Simulation summary

At the RPBE level, Al grain-boundary diffusion in fcc Cu along the Σ5 (310)[001] symmetric tilt boundary (remark: the same calculation in r2SCAN missed its lab check) shows a segregation energy from its most stable site in bulk Cu (negative if bound) of -0.10 eV.